Simulation summary

MoO2Cl2 adsorbed on the H-precovered (7.3 nm⁻²), Si-terminated (112) surface of tetragonal MoSi2, supercell area of 1.24 nm² by r2SCAN+rVV10//rev-vdW-DF2 (remark: the same calculation in rev-vdW-DF2 missed its lab check on clean surfaces; the surface itself rearranges; the layer rearranges into a higher form than its reference, and a lower one may exist; an adsorbed state may be short-lived; it may split as it lands) → ΔE_ads (negative for stable adsorption) -2.92 eV, ΔE_ads relative to the clean surface (positive = weaker adsorption) 0.33 eV
N2H4 adsorbed on clean Si(100)-(2×2), primitive cell, buckled dimers, coverage 0.85 × 10¹⁴ cm⁻², molecular state by r2SCAN+rVV10 (remark: this method missed its lab check; at best metastable, as a reacted form is lower in r2SCAN+rVV10) → binding energy to the surface (negative if bound) -1.89 eV
Mo(NMe2)4 adsorbed on amorphous SiO2 with 2.1 OSiMe3 and 2.1 OH per nm², coverage 0.69 × 10¹⁴ cm⁻², molecular state by rev-vdW-DF2//r2SCAN+rVV10 (remark: not checked against measurements; one small patch, and a learned potential made the glass; the surface is metastable, as it has a lower form) → binding energy to the surface (negative if bound) -0.65 eV
Co(EtCp)2 adsorbed on Si-terminated CoSi2(111) by r2SCAN+rVV10//rev-vdW-DF2 (remark: the same calculation in rev-vdW-DF2 missed its lab check) → ΔE_ads (negative for stable adsorption) -1.96 eV, ΔE_f (vs. Co(s), CH4(g), H2(g)) 14.35 eV
Ru(EtCp)2 adsorbed on Ru/Si-terminated CsCl-type RuSi(110) by optB88-vdW//rev-vdW-DF2 (remark: the same calculation in rev-vdW-DF2 missed its lab check) → ΔE_ads (negative for stable adsorption) -1.03 eV, ΔE_f (vs. Ru(s), CH4(g), H2(g)) 13.08 eV
ZrCl4/a-Al2O3 (7.2 F nm⁻²), coverage 0.90 × 10¹⁴ cm⁻², molecular state by ωB97M-V//r2SCAN+rVV10 (remark: not checked against measurements; one small patch, and a learned potential made the glass; the surface is metastable, as it has a lower form; a bond of the surface opens) → binding energy to the surface (negative if bound) -1.76 eV
InMe3 adsorbed on a free monolayer of MoS2, with one top S in 16 missing, coverage 0.72 × 10¹⁴ cm⁻², molecular state by rev-vdW-DF2//r2SCAN+rVV10 (remark: not checked against measurements) → binding energy to the surface (negative if bound) -0.59 eV
InEt3 adsorbed on amorphous InGaZnO4 with 6.9 OH per nm², coverage 0.86 × 10¹⁴ cm⁻², molecular state by rev-vdW-DF2//r2SCAN+rVV10 (remark: not checked against measurements; one small patch, and a learned potential made the glass; the surface is metastable, as it has a lower form) → binding energy to the surface (negative if bound) -1.24 eV